A (001) film of MnAl2Ge (about 8 Å thick (on the ordered crystal's own axes), with Ga for the outermost Al) was studied in PBEsol, where its WF equals 4.4 eV.
Within HISS+SOC, a (100)-oriented surface of Y4Ga2O in I4/mmm, No. 139 (11.2 Å slab) (remark: doubtful: this k-mesh is coarse for a metal) is found to have a WF of 3.1 eV.
Within rev-vdW-DF2, a (11-20)-oriented surface of TaNb2VC2 in P3m1, No. 156 (6.1 Å slab) is found to have a WF of 3.6 eV.
Within rev-vdW-DF2, the (010) surface of Ti4Mo in P21/m (6.5 Å film) is found to have a WF of 4.3 eV.
Within r2SCAN, a (001)-oriented slab of Mg3PdIn (approximately 9 Å thick, indexed in the ordered unit cell, with Tl on the outermost In sites) (remark: doubtful) is found to have a WF of 4.0 eV.
Within HSE06, the (100) surface of AuCu3 in I4/mmm (5.6 Å film) is found to have a WF of 4.5 eV.
Within r²SCAN+SOC, the (110) surface of MoPt2 in Immm (6.8 Å film) is found to have a WF of 5.2 eV.
Within PBEsol, a (010)-oriented surface of Fe4Ni5 in Immm, No. 71 (8.8 Å slab) (remark: doubtful: a label or description may not fit the structure that was computed) is found to have a WF of 4.3 eV.
Within r2SCAN, a (101)-oriented surface of Zr3Au2In in P4/mmm, No. 123 (12.0 Å slab) is found to have a WF of 3.9 eV.
Within BLYP, a (11-20)-oriented surface of Cu4Al3 in R3m, No. 160 (5.4 Å slab) is found to have a WF of 3.7 eV.
The (10-10) surface of Ti3Cu4Si2 in P-62m (20.9 Å film) was studied in HISS, where its WF equals 3.6 eV.
The (10-10) surface of MoPd5 in P-62m (8.3 Å film) was studied in r2SCAN, where its WF equals 4.7 eV.